r²SCAN+rVV10 predicts that a neutral O vacancy in Pb$_2$SrO$_2$Cl$_2$ (C2/m, #12) (28-atom cell, μ$_i$ = μ$_i$(pure element)) has an E$_f$ of 4.13 eV.

DFT-r2SCAN gives neutral antisite Ru on the Al sublattice (11-fold site) in Al$_5$RuTi (P4/mmm, #123) (28 atoms/cell) a mean outward displacement of first-shell atoms from the defect site of -0.025 Å and a maximum change in position of a host atom of 0.140 Å.

PBEsol+D3(BJ) gives Te at the As position (site 2 of 2) in Ga$_3$As$_2$Sb (P31m, #157) (on 1 of 12 sublattice sites) a computed energy gap between occupied and unoccupied states of 0.000 eV.

DFT-PBEsol gives BiLa$_2$SbO$_8$ (C2, #5) a reflectivity R(λ = 589 nm) of 19.74 %, an optical constant n at 589 nm of 2.540, a k at 589 nm of 0.356, an optical constant n at 193 nm of 2.469 and a k at 193 nm of 1.007.

DFT-HSE06 gives the (10-11) surface of LaCu2P2 (P-3m1) (12.1 Å film) a workfunction of 4.23 eV.

r²SCAN+rVV10 predicts that the (11-20) surface of RaPbTeO6 (P312) (5.5 Å film) has a computed energy band gap of 2.01 eV.

PBEsol+D3(BJ) gives the (100) NaPSe$_3$ surface (P-1, #2) (thickness t = 5.9 Å) an ionization potential (IP) of 5.45 eV.

DFT-r2SCAN gives the (11-20) MoW$_2$TaP$_4$ surface (P-6m2, #187) (thickness t = 6.5 Å) a mean density of states in a window of roughly ±0.2 eV centred on E$_F$ of 0.754 states/eV per atom.